Simulation summary

Compound, Symmetry, Theory, Result
tetragonal Rb2KTaSe4, I-42m, r2SCAN+rVV10, hole mass (in the ab plane) 1.2 m_e; hole mass (along c) 1.6 m_e
orthorhombic Rb2Au2SeS, Amm2, r2SCAN+rVV10, hole mass (along a) 0.56 m_e; hole mass (along b) 1.1 m_e; hole mass (along c) 3.2 m_e
monoclinic LaYS3, P21/m, r2SCAN+rVV10, hole mass (at 15° from [10−1]) 0.39 m_e; hole mass (along b) 1.3 m_e; hole mass (at 15° from [101]) 5.2 m_e
tetragonal Al2WO6, P42/mnm, r2SCAN, hole mass (in the ab plane) 1.5 m_e; hole mass (along c) 2.2 m_e
orthorhombic SrBr2, Pnma, r2SCAN+rVV10, hole mass (along c) 1.6 m_e; hole mass (along a) 2.5 m_e; hole mass (along b) 2.5 m_e
trigonal Sr3MnHf2O9, P-3m1, r2SCAN+U, hole mass (in the ab plane) 2.1 m_e; hole mass (along c) 2.2 m_e
tetragonal Rb4Ni3F10, I4/mmm, r2SCAN+U, hole mass (in the ab plane) 19 m_e
Ba2In2O5, I-42m, r2SCAN, hole mass (in the ab plane) 1.7 m_e; hole mass (along c) 3.7 m_e